{"compound": "amorphous HfO2 surface with an OH density of 6.7 nm⁻²", "system": "reaction [C6H6N]* + GaMe3 → Me* + [C6H6N]GaMe2 (GaMe3 = trimethylgallium) at a full inhibitor layer of aniline (bound by aniline + OH* → C6H6N* + H2O; 4.2 per nm²), lateral cell area: 1.19 nm²", "method": "rev-vdW-DF2//r2SCAN+rVV10", "remark": "not checked against measurements; one patch of a glass that a learned potential made", "reaction energy before product desorption, relative to the separated reactants [eV]": 1.20, "net reaction energy with reactants and products at infinite separation [eV]": 0.68}